DFT results

Formula, Symmetry, Theory, Result
Y8As9S7, "Pm, monoclinic", DFT-r2SCAN, E_f -1.67 eV/atom
AlGe2AsO8, "C2/c, monoclinic", G0W0 from r2SCAN (with r2SCAN's spin-orbit coupling added), theoretical lowest direct G₀W₀ quasiparticle gap including SOC 4.91 eV; theoretical G₀W₀+SOC gap difference Eg(direct) − Eg(fundamental) 0.00 eV